Calculated properties

[transition-state theory on ωB97M-V//r2SCAN+rVV10] OH-terminated amorphous SiO2 (4.1 OH nm⁻²), H2 adsorbed on a full inhibitor layer of (dimethylamino)dimethyl(octyl)silane (bound by SiMe2(nOct)(NMe2) + H* → SiC10H23* + C2H7N; 2.8 per nm²), supercell area 1.45 nm², p_gas = 10 Pa (remark: r2SCAN+rVV10 missed its lab check on layers' densities and losses; one patch of a glass that a learned potential made; the reference surface relaxed to a lower form; the slab has a lower form): log10 of the equilibrium fractional coverage by the intact molecule, ignoring reactions (250 °C) = -8.2
[transition-state theory on r2SCAN+rVV10] pristine TiN(100), MoO2Cl2 adsorbed on a full inhibitor layer of hexafluoroacetylacetone (enol) (bound by Hhfac → C5HO2F6* + ½ H2; 2.8 per nm²), less one molecule per cell,, supercell area 1.78 nm², p_gas = 10 Pa (remark: not checked against measurements; its electronic state is in doubt; with estimated vibrations): log10 of the equilibrium fractional coverage by the intact molecule, ignoring reactions (400 °C) = 0.0